Calculated properties

| crystal | case | method | remark | result |
|---|---|---|---|---|
| the gas-phase reaction SnH3(vinyl) → SnH3 + vinyl | - | PBE0-D3(BJ) | - | Sn-C bond distance to the departing ligand in the reactant complex 2.125 Å; total Mayer-Wiberg bond order to the leaving ligand 0.90; relaxed force constant of the dissociating bond 230 N/m; Q_Bader(L), L = leaving ligand, reactant geometry -0.39 e; non-ZPE-corrected dissociation energy to fragments in their unrelaxed geometries 338 kJ mol⁻¹ |
| dried amorphous SiO2, with strained, exposed Si and 1.4 free OH per nm² | reaction MoO2Cl2 → MoO2Cl2* (in which the surface's O-Si bond parts) at a full inhibitor layer of (dimethylamino)trimethylsilane (bound by SiMe3(NMe2) → SiC3H9* + C2H6N*; 0.7 per nm²), 1.45 nm² cell, gas at 10 Pa | transition-state theory on HSE06-D3(BJ)//r2SCAN+rVV10 | not checked against measurements; an unconfirmed saddle; one patch of a glass that a learned potential made; the slab has a lower form; with estimated vibrations | Ea(from adsorbed state, 400 °C) in the Arrhenius rate law 0.95 eV; log10 of the forward rate constant from the adsorbed state (s⁻¹) at 400 °C 5.2; log kb (base 10, backward reaction, s⁻¹) at 400 °C 0.8; lg(rf / s⁻¹) per site, reverse reaction excluded, T = 400 °C -0.5 |
| gas-phase dissociation SnCl4(PMe3) → SnCl3(PMe3) + Cl | - | ωB97M-V//ωB97X-D3(BJ) | not checked against measurements | 0 K bond dissociation energy 3.38 eV |
| monoclinic zirconia | Va_O, charge -1, spin 1/2, on the O site with 4 Zr at a mean 2.21 Å, about C1 symmetry, nucleus: Zr with 6 O at 2.10 to 2.29 Å, with the most spin | HSE06 hybrid DFT | hardly checked against measurements for such a metal; much of the isotropic part may be the PAW potential's error; the isotropic part is numerically unsure by about 3 MHz; the orbital term is left out, and may be large; the isotropic part lacks core polarization | smallest-magnitude principal value of the ⁹¹Zr hyperfine tensor 14.8 MHz; ⁹¹Zr hyperfine interaction tensor eigenvalue of second-largest magnitude 33.6 MHz; ⁹¹Zr principal hyperfine coupling constant of largest magnitude 47.1 MHz |
| the gas-phase dissociative ionization e⁻ + InCl3(OMe2) → InCl3 + Me2O⁺ + 2 e⁻ | - | B2GP-PLYP-D3(BJ)//ωB97X-D3(BJ) | not checked against measurements | 0 K thermochemical threshold energy 10.91 eV |
| e + HfF(NH3) → NH3 + HfF+ + 2e (dissociative ionization, gas phase) | - | B2GP-PLYP-D3(BJ)//ωB97X-D3(BJ) | not checked against measurements | 0 K thermochemical threshold energy 8.11 eV |
| hafnium oxide | O recoil, monoclinic baddeleyite structure, axes a < b < c, β = 99°, bonded to 3 Hf, 192-atom cell at 0 K, kicked about 3° off the line of one of its bonds, towards that neighbour, 3° from pointing at a bonded neighbour, 68° from the c axis, on a line that passes 0.1 Å from the Hf atom 2.0 Å ahead, one trajectory after a recoil of 35.7 eV | r2SCAN molecular dynamics | the pseudopotentials are a few % off in the closest collision | distance of the primary knock-on atom (PKA) from its initial position at 311.65 fs 0.58 Å; distance of the primary knock-on atom (PKA) from its initial position at 469.15 fs 0.10 Å; distance of the primary knock-on atom (PKA) from its initial position at 701.64 fs 0.27 Å |
| pair of neutral Ba atoms in vacuum | lowest-energy state found, with respect to the isolated atoms | scalar-relativistic CCSD(T) | not checked against measurements | interatomic potential at 0.9 Å 537.2 eV; interatomic potential at 1 Å 362.5 eV; interatomic potential at 1.1 Å 255.3 eV; interatomic potential at 1.3 Å 134.8 eV; interatomic potential at 1.4 Å 99.26 eV; interatomic potential at 1.5 Å 72.22 eV |
| peroxide O-O bond arising from self-trapping of holes (net charge +2) in low-density InGaZnO4 glass (ρ = 5.53 g·cm⁻³) | charge +2, as a peroxide ion, with O bonded to Zn at 1.99 Å, Ga at 2.16 Å, In at 2.37 Å, and O bonded to Ga at 1.89 Å, Zn at 2.05 Å | r2SCAN meta-GGA | a learned potential made the glass; the holes would rather be in the valence band | d_O–O 1.527 Å; highest harmonic wavenumber of the defect with the host atoms frozen 809 cm⁻¹; avg. Bader charge per atom of that O -0.71 e |
| CH3OH* decomposition to CH2OH* + H* on the Si termination of C49-TiSi2(021) in the a < c < b cell setting | - | r2SCAN+rVV10//rev-vdW-DF2 | the same calculation in rev-vdW-DF2 missed its lab check | transition-state energy relative to the adsorbed reactant 1.26 eV; apparent activation energy relative to the gas-phase reactant 0.69 eV |
| the aqueous conversion of [In(C2H8N2)2(H2O)2]³⁺ (octahedral, singlet, ligand bound by 4 amine N) to [In(C2H8N2)(C2H9N2)(OH)(H2O)2]³⁺ (octahedral, singlet, ligand bound by 3 amine N, protonated at amine N) | balanced by liquid water; ligand, in any protonation state: ethylenediamine | PBE0-D3(BJ)/SMD//B3LYP-D4 with no outer waters | not checked against measurements | standard free energy change ΔG° at 25 °C 16.3 kJ mol⁻¹ |
| M-phase (P21/c) Hf0.5Zr0.5O2 (001) film with 6 layers of metal ions and vacuum on both sides | ordered in alternate Hf and Zr planes, surface peroxide formed by adding 1 O per face to a 27 Å² cell | r2SCAN+rVV10 | not checked against measurements; rough | E(triplet) − E(singlet) 3.1 eV |